Simulation summary

## alpha-gallium(III) nitride, scandium–manganese defect pair (ScGa–MnGa), charge state 0, S = 2, approximately Cs symmetry
HSE results
net spin magnetization summed over all Ga sites: 0.10 electrons
net spin magnetization summed over all Mn sites: 3.79 electrons
net spin magnetization summed over all N sites: 0.10 electrons
net spin magnetization summed over all Sc sites: 0.01 electrons

## monoclinic gallium(III) oxide, platinum on the gallium site (PtGa), S = 1/2 center of charge 0 and roughly C1 symmetry, on the Ga site coordinated by 6 O at 2.00 Å on average
PBEsol on HSE06 geometries results
net spin magnetization summed over all Ga sites: 0.02 electrons
net spin magnetization summed over all O sites: 0.41 electrons
net spin magnetization summed over all Pt sites: 0.57 electrons